Computed values

B2 ZnRh(210) surface by DFT-r2SCAN → surface energy 2.10 J m-2
CaCs2S2(0001) surface (R-3m) by r2SCAN+rVV10 → surface energy 0.08 J m-2
Tc3Re5Zr4(10-10) surface (P-6m2) by DFT-r2SCAN → surface energy 2.74 J m-2
C14 Os2Y(10-10) surface by DFT-r2SCAN → surface energy 2.24 J m-2
AlMgLa(010) surface (Imma) by DFT-r2SCAN → surface energy 1.07 J m-2
hcp Tc(10-10) surface (P6_3/mmc) by DFT-r2SCAN → surface energy 2.74 J m-2
TlMgSc(21-30) surface (P6_3/mmc) by DFT-r2SCAN → surface energy 1.06 J m-2
C15 Ni2Y(100) surface, spin-unpolarized by DFT-r2SCAN → surface energy 1.49 J m-2
Sn2Ir2ZrHf(10-10) surface (P-6) by DFT-r2SCAN → surface energy 1.73 J m-2
antiperovskite SnBa3O(100) surface by DFT-PBE → surface energy 0.55 J m-2
Al2Pd2Si(10-10) surface (P-3m1) by DFT-r2SCAN → surface energy 1.25 J m-2
ScMgIn (Cmmm), (131) surface by DFT-r2SCAN → surface energy 0.98 J m-2
Al3ReTi4(110) surface (I4/mmm) by DFT-r2SCAN → surface energy 2.04 J m-2
RhZr(010) surface (Cmcm) by DFT-r2SCAN → surface energy 1.56 J m-2
Ba2TiO4 (P21/c), (100) surface by DFT-r2SCAN → surface energy 0.67 J m-2
α-MoSi2 (I4/mmm), (101) surface by DFT-r2SCAN → surface energy 2.34 J m-2
Ir2OsNb(111) surface (P4/mmm) by DFT-r2SCAN → surface energy 2.83 J m-2
NdLiSeS(0001) surface (R3m), alternative slab cut by DFT-r2SCAN (remark: may be polar) → surface energy 0.87 J m-2
PdIr3P(001) surface (P4/nmm) by DFT-r2SCAN → surface energy 1.42 J m-2
ZrNbOs2 (Fm-3m), (211) surface by DFT-r2SCAN → surface energy 2.30 J m-2
OsNiW(010) surface (Ama2), spin-unpolarized by DFT-r2SCAN → surface energy 2.94 J m-2
RuMgSi(102) surface (Pnma) by DFT-r2SCAN → surface energy 1.56 J m-2
Cu3Ni2Mg3Sb3(10-12) surface (P3m1), spin-unpolarized by DFT-r2SCAN → surface energy 0.86 J m-2
La3Sb (Pm-3m), (100) surface by DFT-r2SCAN → surface energy 0.77 J m-2